Simulation summary

The initial uptake of (1-ethyl-1,4-cyclohexadiene)(ethylbenzene)ruthenium after the inhibitor trimethoxy(propyl)silane (100 Pa; a full layer wherever it stays) on TiN(100) (bare) versus OH-terminated a-SiO2 at 4.1 per nm² (precursor at 10 Pa) was studied in transition-state theory on r2SCAN+rVV10 (no better than guessing on published processes) (remark: this method missed its lab check on sticking probabilities; first steps on ideal surfaces, not a film's selectivity; one patch of a glass that a learned potential made; the limits are for a further step that takes 1 s or no time; the reference surface relaxed to a lower form; the slab has a lower form; this approach missed its lab check on selectivity; uptake on SiO2 is rough; uptake on TiN(100) may be too low), where its lower limit of the base-10 logarithm of the rate of uptake on TiN(100) relative to that on SiO2 at 150 °C equals -26.5, its lower limit of the base-10 logarithm of the rate of uptake on TiN(100) relative to that on SiO2 at 250 °C equals -6.6, its lower limit of the base-10 logarithm of the rate of uptake on TiN(100) relative to that on SiO2 at 350 °C equals -5.7, its upper limit of the common logarithm of the ratio of the uptake rate on the (100) surface of TiN to that on SiO2 at 150 °C equals -22.1, its upper limit of the common logarithm of the ratio of the uptake rate on the (100) surface of TiN to that on SiO2 at 250 °C equals 0.6 and its upper limit of the common logarithm of the ratio of the uptake rate on the (100) surface of TiN to that on SiO2 at 350 °C equals 1.9.